| crystal | case | method | remark | result |
|---|---|---|---|---|
| amorphous 3:2:1 indium-gallium-zinc oxide | In atom (bonded to 5 O; 3.90 Å from the defect) at an O vacancy holding one H (charge -1; as H on metal; the missing O was bonded to 2 In and 1 Ga; nearest metals Ga at 1.9 Å, In at 2.3 Å, In at 2.3 Å, In at 3.3 Å and In at 3.5 Å) | DFT-r2SCAN | not checked against measurements; a learned potential made the glass; it may ionize in a larger cell; metals trap two of the electrons, and in HSE06 such forms are almost never as stable as charge +1; without the cell's charged background, about 0.2 eV higher per unit of positive charge; with the core hole its sign may differ | In 1s binding energy shift in the initial-state approximation, relative to the In mean in the pristine film 0.00 eV; defect-induced initial-state shift in the In 1s binding energy of the same atom 0.03 eV |
| amorphous 1:2:1 indium-gallium-zinc oxide | O atom (bonded to 1 In, 1 Ga and 1 Zn at 1.82 to 2.14 Å), sample 5, generated by quenching, no defect introduced | DFT-r2SCAN | such values missed their lab check; a learned potential made the glass | electric quadrupole coupling constant C_Q of the O-17 nucleus 4.75 MHz; quadrupolar asymmetry 0.73 |
| third transition state in the aqueous cleavage of the Si-Ge bond of Si(OH)2-Ge on an edge of a ten-atom cage cut from silicon and capped with H, as on a (100) face, with Si elsewhere (a cluster model of SiGe) by OH⁻ | 3 further explicit waters, etchant at 1 mol/L, associative path; at this point: H transfer | ωB97M-V/SMD//B3LYP-D4 | - | intrinsic atomic orbital partial charge on the central silicon atom 1.57 e; leaving Ge atom charge (IAO) -0.27 e |
| gaseous AsH2(hmds) | name: (bis(trimethylsilyl)amino)arsine | ωB97M-V//ωB97X-D3(BJ) | not checked against measurements | vertical IP 8.62 eV; first adiabatic ionization energy 7.79 eV; adiabatic electron affinity EA_ad (anion fragments into a weakly bound complex) 0.11 eV; VDE of the anionic complex of weakly interacting fragments 2.20 eV |
| gaseous CHFClBr | name: bromochlorofluoromethane | G0W0@ωB97X-D3(BJ)//ωB97X-D3(BJ) | - | vertical ionization energy from occupied level 7 (counted from the HOMO, degenerate levels as one) 17.7 eV; vertical ionization energy from occupied level 8 (counted from the HOMO, degenerate levels as one) 19.1 eV |
| amorphous Ga-Zn-O with Ga:Zn = 5:1 | O atom (bonded to 2 Ga and 1 Zn at 1.85 to 1.99 Å), sample 3, generated by quenching, no defect introduced | HSE06 on r2SCAN geometries | such values missed their lab check; a learned potential made the glass | electric quadrupole coupling constant C_Q of the O-17 nucleus 5.19 MHz |
| (101)-oriented alpha-cristobalite SiO$_{2}$ with 4.9 Q3 Si-OH surface sites per nm² | band of the Si-O stretch of O bonded to Ru and Si (mixed with the Si-O stretch of OH bonded to Si; one mode per cell) at the reacting site after the step O-Ru(C5H5)* + HCOOH → O-Ru(O2CH)* + CpH (earlier: RuCp2 binds at O-H and loses Cp as CpH), cell covering 1.6 square nanometres | DFT-PBEsol | such values missed their lab check in r2SCAN+rVV10; the product may have lower forms | ω$_{harm}$ 920 cm⁻¹ |
| substitutional nitrogen impurity (N_O) in an amorphous oxide of In and Ga in the atomic ratio 1:5 | average over sites | DD-PBE0 | a learned potential made the glass; not checked against measurements, and a related check on crystals missed | O vacancy filling energy relative to ½N$_{2}$ (q = 0 empty, q = -1 filled, E$_{F}$ at the CBM, negative if exothermic) -1.09 eV |
| bare (111)-oriented rhodium surface | ordered monolayer of the thiol C6H5F9S (R-SH → RS* + ½ H2, R = 1H,1H,2H,2H-perfluorohexyl), coverage 2.68 molecules nm⁻², 1 per surface cell | optB88-vdW on rev-vdW-DF2 geometries | this kind of calculation missed its lab check; such changes were mostly too negative; noisy by about 0.05 eV | ΔΦ -0.27 eV |
| the aqueous cleavage of the Al-P bond of Al(OH)2(H2O)-PH2 (a cluster model of AlP) by HCl | 3 further explicit waters, etchant at 1 mol/L, its parts already together, a path on which the metal first binds the new group | DLPNO-CCSD(T)/CBS//B3LYP-D4 plus ωB97M-V/SMD solvation | this method missed its lab check; the metal has fewer neighbors than in many solids, so may react far more easily than its film; the metal may hold too few waters; ωB97M-V's barriers on metals are below measured ones | Gibbs free energy of activation ΔG‡ at 25 °C for the greatest climb from the reactants or any previously reached minimum 48.0 kJ/mol; log10 of the Eyring rate constant per bond (s⁻¹) at 25 °C and 1 M preassociated etchant 4.4 |
| the reaction AlH2(Cp)* → AlH(Cp)* + H* on Al/Ru-terminated RuAl(110) | - | rev-vdW-DF2 | this method missed its lab check; the top lies below the separated reactants or products | saddle-point energy with respect to the gaseous reactant -4.29 eV |
| clean Si$_{0.5}$Ge$_{0.5}$(100) p(2×2) with asymmetric dimers | etch step (*Ge)(*Si)(*SiI)GeI → (*Ge)(*Si)GeI2 + *Si (I moving from its neighbour; once the site has reacted with 1 I2), computational cell spanning 1.22 nm² in the surface plane | r2SCAN+rVV10 | this method missed its lab check on barriers; a higher saddle may lie on the way; one random arrangement of the alloy; other bonds change too; the product isn't quite the equation's; the saddle covers only a later part of the step; the saddle covers only part of the step | reverse barrier 0.06 eV |